We ran r2SCANh on Y17BiIr6O36 (space group P1) and found that its computed SOC-corrected band gap is 2.72 eV, its calculated density is 6.99 g/cc and its ΔE vs. competing phases is 66 meV per atom. When In15AlTe8Se16 (space group Cm) is calculated with HSEsol, the computed SOC-corrected band gap is 2.03 eV, the calculated density is 4.97 g/cc and the ΔE vs. competing phases is 5 meV per atom. We ran HSE06 on (NO2)8Sb7(AsF6)F42 (space group Immm) and found that its computed SOC-corrected band gap is 5.60 eV. When Zn24Ga24PO24N23 (space group Cm, No. 8) is calculated with HSE06, the computed SOC-corrected band gap is 1.41 eV. We ran HSE06 on ordered Ag2GaBTe0.125Se3.875 (space group P1, No. 1) and found that its computed SOC-corrected band gap is 1.83 eV, its calculated density is 5.77 g/cc and its ΔE vs. competing phases is 31 meV per atom. We ran HSE06+D3 on BiIn7Sb24S48 (space group Cm, No. 8) and found that its computed SOC-corrected band gap is 1.75 eV, its calculated density is 4.65 g/cc and its ΔE vs. competing phases is 122 meV per atom. We ran r2SCANh on NaAg7Cd16Ga8S32 (space group Cm, No. 8) and found that its computed SOC-corrected band gap is 2.29 eV, its calculated density is 4.59 g/cc and its ΔE vs. competing phases is 1 meV per atom. We ran r2SCANh on ordered Cd0.125Zn0.875InAlO4 (space group Fmm2, No. 42) and found that its computed SOC-corrected band gap is 3.09 eV, its calculated density is 5.70 g/cc and its ΔE vs. competing phases is 98 meV per atom.